scalar-relativistic Hartree-Fock predicts that the isolated neutral Ge–Pb diatomic system (most stable electronic state found within the spin-unrestricted approach) (remark: unlike r2SCAN's) has a 2M_S at R = 0.4 Å of 2, a 2M_S at R = 0.45 Å of 2 and a 2M_S at R = 0.8 Å of 2.
ωB97M-V/SMD//B3LYP-D4 with 12 explicit outer waters predicts that the aqueous equilibrium [Cd(H2O)7]²⁺ + H3SiO4⁻ ⇌ [Cd(H3SiO4)(H2O)5]⁺ + 2 H2O (ligand, in any protonation state: silicate) (remark: this method missed its lab check; the method's mean absolute error on like measurements is 1.8 log units) has a log10 of the stability constant at 25 °C of 3.0 and a standard Gibbs free energy of reaction at 25 °C of -17.3 kJ/mol.
rev-vdW-DF2 gives NF3 adsorbed on bare Cu(111) (coverage 1.14 per nm², intact) (remark: the same calculation in r2SCAN+rVV10 missed its lab check; at best metastable, as a reacted form is lower in r2SCAN+rVV10) an energy of adsorption, negative when adsorption is favorable of -0.13 eV.
optB88-vdW//rev-vdW-DF2 gives the reaction Ru(cymene)(chd)* → Ru(chd)* + cymene* on Ru(0001) (chd: 1,3-cyclohexadiene, cymene: p-cymene) (remark: the same calculation in rev-vdW-DF2 missed its lab check; the path may rise further; only an estimate, as no saddle converged) an activation barrier relative to the adsorbed reactant of 1.02 eV and a transition-state energy relative to the gas-phase reactant of -0.74 eV.
LAK on r2SCAN geometries gives an O atom (bonded to 2 In and 2 Zn; 3.35 Å from the defect) at an O vacancy (charge +2; the missing O was bonded to 1 Ga and 2 Zn; nearest metals Zn at 2.2 Å, Zn at 2.4 Å, Ga at 2.5 Å, Ga at 2.7 Å and Ga at 2.7 Å) in a-InGaZnO₄ (cooling rate 270 K/ps) (remark: such values missed their lab check; a learned potential made the glass; includes a lasting rearrangement of the glass; the sign means little, as η is near 1) a nuclear quadrupole coupling constant C_Q of ¹⁷O of 2.93 MHz.
HISS predicts that Cr_{Si} in quartz (SiO₂) (P3₂21) (M_tot = 3 μ_B at q = -1, M_tot = 4 μ_B at q = -2, metastable state at q = -2) (remark: such values missed their lab check) has a relaxation energy in charge state -1, from the equilibrium geometry of charge state -2 of 1.59 eV, a S (q = -1, from the q = -2 geometry) of 42, an effective vibrational energy ħΩ of the charge -1 state along the -1/-2 configuration coordinate of 32 meV, a relaxation energy in charge state -2, from the equilibrium geometry of charge state -1 of 1.53 eV, a S (q = -2, from the q = -1 geometry) of 42 and an effective vibrational energy ħΩ of the charge -2 state along the -1/-2 configuration coordinate of 31 meV.
r2SCAN+rVV10//rev-vdW-DF2 gives HCN* dissociation to CN* + H* at the (111) surface of iridium (remark: the same calculation in rev-vdW-DF2 missed its lab check) an activation barrier relative to the adsorbed reactant of 1.06 eV and a transition-state energy relative to the gas-phase reactant of -0.60 eV.
r2SCAN meta-GGA predicts that ZrO₂ (polar orthorhombic Pca2₁) doped with Sc on 6.25% of the cation sublattice and charge-balanced by vacancies on 1.56% of O sites ((111) thin film under -3% epitaxial strain, equal biaxial, one Zr₃₀Sc₂O₆₃ SQS supercell, single-domain, Cartesian 1 along the longest lattice vector of the polar cell, 3 along +P with fluorite as the zero of polarization) (remark: not checked against measurements) has an effective d33 of a film clamped by its substrate, along the film normal of -4.50 pm/V.